r²SCAN+rVV10 gives ZnGaSnAs3 (#17) a V/N of 24.1 Å3/atom. r2SCAN gives SrYbZn2O4 (#14) a V/N of 12.8 Å3/atom.